crystal & space group & system & method & WF [eV] \\
\hline
(100) CaMnFeSi2 surface & #119 & 7.7 Å thick film & v2-sregTM & 3.91 \\